Task: estimate the DFT-r2SCAN result for Al diffusion in the Σ9 symmetric tilt grain boundary of fcc Ir with (221) boundary plane and [1-10] tilt axis (remark: this method missed its lab check).
Answer: ΔE_sub of Al relative to the most stable Al state there 0.00 eV, energy of substitutional Al paired with an Ir-site vacancy, relative to the lowest-energy Al state there 1.23 eV and interstitial or interstitialcy Al defect energy, with the most stable Al state there as zero 1.22 eV